Simulation summary

r2SCAN+rVV10 gives As2 Cs2 S6 Sn1 [P3̄m1] a CBM effective mass of 0.25 m₀.

DFT-r2SCAN gives Ca1 Np2 O8 Sr1 [P2/c] a CBM effective mass of 9.60 m₀.